First-principles data

SrCo2Si (R-3m); r2SCAN; wavelength of the dip in reflectivity: 490 nm; R_min at the reflectivity dip: 44 %
Lu5Re2C7 (Cmmm); r2SCAN; wavelength of the dip in reflectivity: 540 nm; R_min at the reflectivity dip: 40 %
Cu3Rh2Mg3 (Pmmm, #47); r2SCAN; interband contribution to ε_2 at 3 eV: 11; interband contribution to ε_2 at 5 eV: 5.5
(NH4)2Pt(C2O4)2·2H2O (P21/c, #14); r2SCAN+rVV10; mean N Bader volume: 15.2 Å³; mean H Bader volume: 2.4 Å³; mean Pt Bader volume: 22.2 Å³; mean C Bader volume: 4.7 Å³; mean O Bader volume: 16.2 Å³
Ni9S8 (Fm-3m, #225); r2SCAN; single-crystal elastic constant C11: 153 GPa; single-crystal elastic constant C12: 78.6 GPa; single-crystal elastic constant C44: 41.1 GPa
VLiH4P4O14 (P-1, #2); r2SCAN+U+rVV10; cell volume per atom: 10.4 Å3/atom
ZnRh2Ca8 (Cm, #8); r2SCAN; formation enthalpy: -0.21 eV atom⁻¹
Ce3CBi (Pm-3m, #221); r2SCAN; interband contribution to ε_2 at 0.5 eV: 27; interband contribution to ε_2 at 0.75 eV: 37; interband contribution to ε_2 at 1 eV: 27; interband contribution to ε_2 at 1.25 eV: 15; interband contribution to ε_2 at 1.5 eV: 10; interband contribution to ε_2 at 2 eV: 8.3